{"formula": "orthorhombic lanthanum lead niobium oxide (LaPb2NbO6)", "sg": "Amm2", "case": "-0.75% biaxial strain in the (001) plane", "xc": "HSE06@PBE", "computed Eg (direct) [eV]": 4.270}
{"formula": "orthorhombic O6Pb3Se", "sg": "Cmcm", "xc": "DFT (LDA)", "computed Eg (direct) [eV]": 1.967}
{"formula": "Ba2PCl", "sg": "R-3m", "case": "-1.5% biaxial strain in the (10-10) plane", "xc": "HSE06@PBE", "computed Eg (direct) [eV]": 1.698}
{"formula": "rhombohedral Cd2FP", "sg": "R-3m", "case": "at 10 GPa", "xc": "DFT-PBE", "remark": "doubtful: the gap is so narrow that the bands may be crossed or inverted", "computed Eg (direct) [eV]": 0.459}
{"formula": "monoclinic Se3SiZn", "sg": "Cm", "xc": "rVV10", "computed Eg (direct) [eV]": 0.347}
{"formula": "orthorhombic AlB2GaN4", "sg": "Amm2", "xc": "GW (G0W0 from PBEsol)", "computed Eg (direct) [eV]": 4.554}
{"formula": "trigonal hafnium titanium sulfide (Hf2TiS6)", "sg": "P-3m1", "xc": "DFT-HSE06", "computed Eg (direct) [eV]": 1.174}
{"formula": "anatase TiO2", "sg": "I41/amd", "xc": "DFT (LDA)", "computed Eg (direct) [eV]": 2.411, "experiment": "smallest direct gap 3.5 eV (anatase)"}